{"formula": "ReK2N3", "sg": "Cmcm", "xc": "r²SCAN+rVV10", "crystal density [g/cm³]": 4.24, "formation energy with respect to competing phases [meV atom⁻¹]": 56, "E_coh per atom [eV/atom]": 4.49}
{"formula": "LaSeS", "sg": "P2_1/c", "xc": "r²SCAN+rVV10", "elastic shear modulus [GPa]": 42, "elastic modulus (E) [GPa]": 107}
{"formula": "Pb2CaTeO6", "sg": "P-3", "xc": "r2SCAN", "elastic shear modulus [GPa]": 13, "elastic modulus (E) [GPa]": 34}
{"formula": "NbNiSbO6", "sg": "P-42_1m", "xc": "r²SCAN+U", "formation enthalpy [eV/atom]": -2.10}